GLLB-SC gives Ge2NF (space group Pmn21) a directionally averaged hole effective mass (harmonic mean) of 0.769 m0.

LDA predicts that cubic HfCaO3 (pressurized to 3 GPa) (remark: doubtful) has a directionally averaged hole effective mass (harmonic mean) of 1.195 m0.

GGA-PBE predicts that AlY2BN4 (space group Cm) has a directionally averaged hole effective mass (harmonic mean) of 1.887 m0.

LDA gives ordered Zr0.5Hf0.5O2 (space group P-4m2) (pressurized to 3 GPa) (remark: doubtful) a directionally averaged hole effective mass (harmonic mean) of 1.605 m0.

GGA-PBEsol predicts that SnTl2Se3 (space group P-1) (at the lattice parameters of K2SnSe3) (remark: doubtful) has a directionally averaged hole effective mass (harmonic mean) of 0.474 m0.

GFN1-xTB (tight binding) predicts that PbSi5C6 (space group P3m1) has a directionally averaged hole effective mass (harmonic mean) of 1.496 m0, a G_VRH of 116.9 GPa, an E_Hill of 289.4 GPa, a stiffness matrix element C11 of 356.6 GPa and a stiffness matrix element C12 of 114.5 GPa.

GGA-PBE predicts that Pb2SnHfO6 (space group R3m) (-4.5% uniaxial strain along [11-20]) (remark: doubtful) has a directionally averaged hole effective mass (harmonic mean) of 0.959 m0.

GGA-PBEsol gives GaAlAs2 (space group Cm) (-0.8% uniaxial strain along [100]) a directionally averaged hole effective mass (harmonic mean) of 0.158 m0, a strain energy per atom of 0.566 meV atom⁻¹ and an applied uniaxial stress (σ > 0 for tension) of -0.975 GPa.

r²SCAN+D3(BJ)-ATM predicts that ordered In0.5Ga0.5S0.25Se0.75 (space group P3m1) has a directionally averaged hole effective mass (harmonic mean) of 0.307 m0.

LDA predicts that Li3N (space group P6/mmm) has a directionally averaged hole effective mass (harmonic mean) of 1.335 m0.

GGA-PBEsol predicts that Cu3AgO2 (space group R-3m) has a directionally averaged hole effective mass (harmonic mean) of 0.486 m0, a G_VRH of 10.62 GPa, an E_Hill of 30.63 GPa, a stiffness matrix element C11 of 108.8 GPa and a stiffness matrix element C12 of 69.83 GPa.

GGA-PBE gives Ge3Hf3N8 (space group R3) a directionally averaged hole effective mass (harmonic mean) of 1.700 m0.

WC predicts that Na5RbS6 (space group Amm2) ((010) biaxial strain, ε = +1.5%) has a directionally averaged hole effective mass (harmonic mean) of 1.252 m0, a strain energy per atom of 1.381 meV atom⁻¹ and a half-trace of the in-plane stress tensor (compression negative) of 0.588 GPa.

GGA-PBEsol predicts that ordered Mg0.5Zn0.5Se (space group Cm) has a directionally averaged hole effective mass (harmonic mean) of 0.365 m0.

GFN1-xTB (tight binding) gives beta-Si3N4 (space group P63/m) ((0001) biaxial strain, ε = -2%) a directionally averaged hole effective mass (harmonic mean) of 1.618 m0, a strain energy per atom of 11.79 meV atom⁻¹ and a half-trace of the in-plane stress tensor (compression negative) of -8.465 GPa.

MS2 gives GeSi5C5Sn (space group R3) (ε_biax = +2% in the (0001) plane, all other strains zero) a directionally averaged hole effective mass (harmonic mean) of 0.624 m0, a strain energy per atom of 14.15 meV atom⁻¹ and a half-trace of the in-plane stress tensor (compression negative) of 8.919 GPa.

GGA-PBEsol gives Ti2ZrPb3O9 (space group P4mm) ((001) biaxial strain, ε = +1%) a directionally averaged hole effective mass (harmonic mean) of 0.511 m0, a strain energy per atom of 1.408 meV atom⁻¹ and a half-trace of the in-plane stress tensor (compression negative) of 1.825 GPa.

GGA-PBE predicts that PbZrBa2O6 (space group Fm-3m) ((001) biaxial strain, ε = -1%) (remark: doubtful) has a directionally averaged hole effective mass (harmonic mean) of 1.282 m0.

GGA-PBEsol gives TaNbO5 (space group P21/m) a directionally averaged hole effective mass (harmonic mean) of 2.107 m0.

GGA-PBEsol gives PbGe2Te2Se (space group P1) (remark: doubtful) a directionally averaged hole effective mass (harmonic mean) of 0.204 m0.

r²SCAN predicts that ScBiO3 (space group I4/mcm) has a directionally averaged hole effective mass (harmonic mean) of 0.841 m0.

PBE+D3(BJ) predicts that Zn2CdS2Se (space group P3m1) (ε_biax = +2.4% in the (0001) plane, all other strains zero) has a directionally averaged hole effective mass (harmonic mean) of 0.342 m0.

GGA-PBEsol gives ordered Hf0.5Zr0.25Ti0.25O2 (space group Pmm2) ((001) biaxial strain, ε = -2%) a directionally averaged hole effective mass (harmonic mean) of 2.889 m0, a strain energy per atom of 5.333 meV atom⁻¹ and a half-trace of the in-plane stress tensor (compression negative) of -2.175 GPa.

AM05 predicts that ordered PbS0.5Se0.5 (space group R3m) has a directionally averaged hole effective mass (harmonic mean) of 0.627 m0.

GGA-PBE gives a sheet of Ge2PBr (ε = +2.4% along the shortest lattice translation, zero transverse strain) a directionally averaged hole effective mass (harmonic mean) of 0.327 m0, a strain energy per atom of 3.561 meV atom⁻¹ and a uniaxial stress (tension positive) of 2.162 N/m.

r²SCAN gives Na2ZnSiO4 (space group Pc) (-2.4% biaxial strain in the (001) plane) (remark: doubtful) a directionally averaged hole effective mass (harmonic mean) of 2.761 m0.

GGA-PBEsol gives Hg6Se3TeS2 (space group P2) a directionally averaged hole effective mass (harmonic mean) of 0.638 m0.

r²SCAN gives chalcopyrite GaLiTe2 a directionally averaged hole effective mass (harmonic mean) of 0.363 m0, a G_VRH of 14.54 GPa, an E_Hill of 37.52 GPa, a stiffness matrix element C11 of 42.88 GPa and a stiffness matrix element C12 of 18.67 GPa.

r²SCAN+D3(BJ) predicts that TiSrO3 (space group P63/mmc) ((0001) biaxial strain, ε = +3.6%) has a directionally averaged hole effective mass (harmonic mean) of 1.553 m0, a strain energy per atom of 30.83 meV atom⁻¹ and a half-trace of the in-plane stress tensor (compression negative) of 10.71 GPa.

revPBE predicts that SnAl2BaO6 (space group I-42m) has a directionally averaged hole effective mass (harmonic mean) of 1.046 m0.

TASK gives CsGeBr3 (space group Pm-3m) (on the lattice of CsSnBr3) a directionally averaged hole effective mass (harmonic mean) of 0.161 m0.

PBE+U gives TiLi4O4 (space group Cmcm) (remark: doubtful) a directionally averaged hole effective mass (harmonic mean) of 2.041 m0.